Computed values

| Compound | Symmetry | Case | Method | Remark | Result |
|---|---|---|---|---|---|
| Fe2WCSn | P4/mmm | - | LAK | - | near-Fermi-level density of states (DOS, window half-width ≈ 0.2 eV) 0.511 states/eV per atom; spin polarization around the Fermi energy -78.95 %; largest on-site spin moment 2.529 μ_B |
| NiCoGe2Si2 | R3m | +1% biaxial strain in the (0001) plane | rMS-RPBEl | - | near-Fermi-level density of states (DOS, window half-width ≈ 0.2 eV) 0.208 states/eV per atom |
| Y3C2 | R-3m | - | r²SCAN-L | - | near-Fermi-level density of states (DOS, window half-width ≈ 0.2 eV) 0.299 states/eV per atom |
| Ni2CrTe4 | C2/m | - | AM05 | - | near-Fermi-level density of states (DOS, window half-width ≈ 0.2 eV) 0.659 states/eV per atom; spin polarization around the Fermi energy 1.24 %; largest on-site spin moment 2.566 μ_B |
| YCu2Sn2 | P4/nmm | +2% biaxial strain in the (001) plane | r2SCAN | doubtful | near-Fermi-level density of states (DOS, window half-width ≈ 0.2 eV) 0.299 states/eV per atom; elastic strain energy 6.178 meV/atom |
| Cd3Au4Zr2 | P-3m1 | - | SOGGA | - | near-Fermi-level density of states (DOS, window half-width ≈ 0.2 eV) 0.426 states/eV per atom |
| RuS2 | P42/mnm | - | LDA | - | near-Fermi-level density of states (DOS, window half-width ≈ 0.2 eV) 0.367 states/eV per atom |
| Pt5PdFe3Mn | Pmm2 | - | LDA | not the ground state | near-Fermi-level density of states (DOS, window half-width ≈ 0.2 eV) 1.107 states/eV per atom; spin polarization around the Fermi energy -2.39 %; largest on-site spin moment 3.198 μ_B |
| NbSnPtS6 | P3m1 | +3.38% shear strain between [1-100] and [11-20] | r²SCAN+rVV10 | - | near-Fermi-level density of states (DOS, window half-width ≈ 0.2 eV) 0.255 states/eV per atom; elastic strain energy 4.438 meV/atom; stress in shear 2.058 GPa |
| Fe3Zn2Ge | R-3m | spins up-up-down | LDA | - | near-Fermi-level density of states (DOS, window half-width ≈ 0.2 eV) 1.372 states/eV per atom; spin polarization around the Fermi energy -20.87 %; largest on-site spin moment 1.492 μ_B; relative energy ΔE (FM start = 0) 185.9 meV per Fe atom |
| Co5IrMo2 | Amm2 | +1.5% shear strain between [010] and [100] | r2SCAN | - | near-Fermi-level density of states (DOS, window half-width ≈ 0.2 eV) 0.577 states/eV per atom; spin polarization around the Fermi energy 17.06 %; largest on-site spin moment 1.144 μ_B; elastic strain energy 0.932 meV/atom; stress in shear 1.641 GPa |
| infinite-layer NiGdO2 | - | at 4 GPa | r2SCAN | - | near-Fermi-level density of states (DOS, window half-width ≈ 0.2 eV) 0.120 states/eV per atom; spin polarization around the Fermi energy 70.33 %; largest on-site spin moment 6.761 μ_B |
| GeSi8C | R3m | -4.5% uniaxial strain along [11-20], other dimensions held | SCAN | - | near-Fermi-level density of states (DOS, window half-width ≈ 0.2 eV) 0.070 states/eV per atom |
| RuNb5 | Cmmm | +4.5% shear strain between [001] and [100] | r2SCAN | - | near-Fermi-level density of states (DOS, window half-width ≈ 0.2 eV) 0.744 states/eV per atom; elastic strain energy 4.817 meV/atom; stress in shear 1.914 GPa |
| MnFeO3 | P21/m | - | LDA | - | near-Fermi-level density of states (DOS, window half-width ≈ 0.2 eV) 0.444 states/eV per atom; spin polarization around the Fermi energy -92.19 %; largest on-site spin moment 3.642 μ_B |
| RhPrSi | P4/nmm | - | PBEsol+U | doubtful: the run may have ended in a false, metastable or unconverged electronic or spin state | near-Fermi-level density of states (DOS, window half-width ≈ 0.2 eV) 0.995 states/eV per atom; spin polarization around the Fermi energy 51.94 %; largest on-site spin moment 2.409 μ_B |